Calculated properties

crystal, space group, system, theory, remark, result
Co3Ni, P63/mmc, "(0001) surface, slab: large", RPBE, -, adsorption energy of OH by RPBE -0.17 eV; adsorption energy of NH3 by RPBE -0.45 eV; adsorption energy of OH less that of NH3 by RPBE 0.28 eV
Au2Hg, Cmcm, slab: large, RPBE, relaxed again to a b axis 7% longer than its try's, adsorption energy of OH by RPBE 1.00 eV; adsorption energy of OOH by RPBE 4.32 eV
(121) MgPd₄ surface, I4/m, slab: large, RPBE, -, adsorption energy of OH by RPBE 0.15 eV; adsorption energy of CO by RPBE -1.64 eV; adsorption energy of OH less that of CO by RPBE 1.79 eV
(011) Mn₂C surface, Pnnm, slab: large, RPBE, -, adsorption energy of OH by RPBE -0.67 eV
(001) ScZrCu₂As₃ surface, P2₁/m, -, RPBE, -, adsorption energy of OH by RPBE 1.13 eV
(001) AgPd₇O₁₂ surface, P2/m, slab: large, RPBE, -, adsorption energy of OH by RPBE 1.32 eV; adsorption energy of OOH by RPBE 4.22 eV; adsorption energy of OH less that of OOH by RPBE -2.9 eV
(001) rutile-type chromium(IV) oxide surface, -, -, RPBE, -, adsorption energy of OH by RPBE 0.83 eV